crystal & space group & theory & result \\
\hline
ScHfFe2 & Fm-3m & r2SCAN & reflectance trough wavelength 440 nm; reflectance at the dip minimum 44 % \\
Ca$_{2}$SiO$_{4}$ & #11 & r2SCAN & electron effective mass m* 0.58 m₀ \\
VLiCl$_{4}$ & #2 & r2SCAN+U+rVV10 & density of states effective mass of holes 5.4 m₀; effective valence band density of states (300 K) 3.1e+20 cm⁻³; splitting between the top valence band and the next same-spin band 0.44 eV \\
CuPrS₂ & P2₁/c, monoclinic & r2SCAN & E$_{form}$ -1.6 eV/atom \\
FeRb$_{4}$S$_{4}$ & #137 & r2SCAN+rVV10 & electron eff. mass (ab plane) 3.8 m₀; conduction-band effective mass along c 3.0 m₀ \\
SnBa$_{3}$O$_{4}$ & #31 & HSE06 & calculated E$_{g}$ (direct) 3.57 eV; calculated band gap with SOC 2.90 eV; calculated direct gap E$_{g}$,dir with spin-orbit coupling included 3.54 eV \\
BiSe$_{2}$ & #12 & r2SCAN+rVV10 & density of states effective mass of holes 1.4 m₀; effective valence band density of states (300 K) 4.1e+19 cm⁻³; energy offset between the first and second valence bands 0.42 eV \\
Cu$_{2}$GdLiP$_{2}$ & #164 & r2SCAN & average volume per atom 15 Å³/atom \\
Ir$_{2}$Ca$_{3}$As$_{4}$ & #12 & r2SCAN & shortest Ir–As bond length 2.43 Å; shortest Ca–As bond length 2.93 Å \\
YSc2Au6 & C2/m & r2SCAN & DOS at E$_{F}$ 0.44 per eV per atom \\
Ga$_{2}$Ru$_{2}$La & #139 & r2SCAN & DOS at E$_{F}$ 0.68 per eV per atom \\
Pt3Ga4 & C2/m & r2SCAN & absorption cross section per unit volume of a small sphere in water from 400 to 700 nm 15 μm²/μm³; absorption cross section per unit volume of a small sphere in water from 700 to 1350 nm 6.3 μm²/μm³ \\
Ru$_{6}$Sc$_{5}$Sb & #71 & r2SCAN & electron occupation of the 5p subshell per antimony atom 3.2; band center ε_5p − E$_{F}$ of occupied Sb states -4.54 eV \\
CuTi$_{3}$O & #63 & r2SCAN & imaginary dielectric function ε$_{2}$ (interband only) at 0.5 eV 46; imaginary dielectric function ε$_{2}$ (interband only) at 0.75 eV 30; imaginary dielectric function ε$_{2}$ (interband only) at 1 eV 31; imaginary dielectric function ε$_{2}$ (interband only) at 1.25 eV 35; imaginary dielectric function ε$_{2}$ (interband only) at 1.5 eV 32; imaginary dielectric function ε$_{2}$ (interband only) at 2 eV 21 \\
NpNiAc$_{2}$O$_{8}$ & #2 & r2SCAN+U & E$_{form}$ -2.7 eV/atom \\
Pt$_{2}$RhRu & #160 & r2SCAN & bare conduction-electron plasma energy E$_{p}$ 7.59 eV; smallest principal value of unscreened ħω_p 6.19 eV; negative of the ratio of the real to the imaginary part of the permittivity at 633 nm 1.1; solar absorptance at zero transmittance 18 %; visible light transmittance of a 10 nm film 11 %; width of the hyperbolic region 0.00 eV \\